compound & case & method & remark & Ga 1s XPS binding energy shift (initial-state approximation) referenced to the mean of all Ga sites in the defect-free film [eV] & initial-state gallium 1s core-electron binding energy minus that of the same atom without the defect [eV] \\
\hline
amorphous Ga2O3 & Ga atom (bonded to 5 O; 2.95 Å from the defect) at interstitial H (charge -1; as a hydroxyl; nearest metals Ga at 2.4 Å, Ga at 2.4 Å, Ga at 2.8 Å, Ga at 3.0 Å and Ga at 3.3 Å) & r2SCAN & not checked against measurements; a learned potential made the glass; metals trap two of the electrons, and in HSE06 such forms are almost never as stable as charge +1; includes a lasting rearrangement of the glass; without the cell's charged background, about 0.2 eV higher per unit of positive charge; with the core hole its sign may differ & 0.01 & -0.06 \\